Computed values

compound	symmetry	system	theory	remark	surface energy per unit area [J/m2]
orthorhombic CN (010) surface	Pnnm	7.9 Å slab	BLYP+D3(BJ)	doubtful: it includes the strain energy of another functional's geometry	2.32
rhombohedral Ga$_{3}$Al$_{2}$P$_{2}$Sb$_{3}$ (11$\bar{2}$0) surface	R3m	8.3 Å slab	vdW-DF2	doubtful: it includes the strain energy of another functional's geometry	0.41
cubic RhZnSb (110) surface	F$\bar{4}$3m	4.3 Å slab	DFT (PBEsol)	-	1.04
MgPt2In	I4/mmm	(100) surface, 4.2 Å film	PET-OMat-S (machine-learned potential)	-	1.04